Simulation summary

crystal & space group & case & functional & isotropic ¹³C hyperfine coupling a [MHz] & axial ¹³C hyperfine coupling b (A∥ = a + 2b) [MHz] & net spin on the atom (in its Voronoi cell) [electrons] \\
\hline
C & Fd-3m, #227 & substitutional Ge atom neighboring a substitutional O atom, charge -1, spin 1/2, about C1 symmetry, nucleus: C with 1 O at 1.31 Å and 3 C at 1.50 to 1.53 Å, 3.03 Å from the atom with the most spin & DD-PBE0 on HSE06 geometries & 26.0 & 4.55 & 0.030 \\
4H-SiC & P63mc & interstitial Pt, 4H polytype, charge -1, spin 1/2, about C1 symmetry, nucleus: C with 3 Si at 1.79 to 1.91 Å and 1 Pt at 2.02 Å, 2.39 Å from the atom with the most spin & PBEsol on HSE06 geometries & 20.9 & 8.01 & 0.083 \\